compound, space group, case, functional, lattice constant a [Å], lattice constant b [Å], lattice constant c [Å], mean distance from the doped site to its 4 nearest neighbours [Å], change in volume per atom [%]
HCuOF, P21/c, "Zn substituting for Cu, 1 in 8", hybrid DFT (HSE06), 5.081, 6.433, 5.343, 2.049, 0.495